{"formula": "ordered LiMg0.5Hg0.5Sb", "sg": "P-4m2, #115", "xc": "PBEsol", "V/N [A^3/atom]": 24.2}
{"formula": "Ba2Ag2SeTeF2", "sg": "P4mm, #99", "case": "under biaxial strain of -1.5% in the (100) plane", "xc": "HSE06", "remark": "without LO-TO splitting", "maximum zone-center phonon frequency (no LO-TO splitting) [cm^-1]": 255}
{"formula": "LaPtZnAl2", "sg": "I4mm, #107", "case": "using the SrPtZnAl2 cell parameters", "xc": "r²SCAN+D3(BJ)-ATM", "near-Fermi-level density of states (DOS, window half-width ≈ 0.2 eV) [states/eV per atom]": 0.530}
{"formula": "Pd5SnSe2", "sg": "I4/mmm, #139", "case": "under biaxial strain of -3% in the (001) plane", "xc": "rVV10", "wavenumber of the lowest-lying optical phonon at the Brillouin zone centre (negative if imaginary) [cm^-1]": 58.03}
{"formula": "MgRh3B", "sg": "Amm2, #38", "xc": "PBEsol", "V/N [A^3/atom]": 13.0}
{"formula": "Y4C2SbAs", "sg": "P-6m2, #187", "xc": "PET-OMat-S (machine-learned potential)", "remark": "without LO-TO splitting", "maximum zone-center phonon frequency (no LO-TO splitting) [cm^-1]": 462}
{"formula": "LiAg2NbSe2S2", "sg": "P2, #3", "xc": "r2SCAN", "V/N [A^3/atom]": 28.6}
{"formula": "SbNSe", "sg": "P21/c, #14", "xc": "rVV10", "remark": "doubtful: the cell may not be fully relaxed", "Hill-averaged shear modulus G_H [GPa]": 4.49, "Young's modulus (Voigt–Reuss–Hill average) [GPa]": 11.35}